* Ag2MgGeTe4 (space group I-42m): hybrid DFT (HSE06) calculated lowest direct bandgap 0.78 eV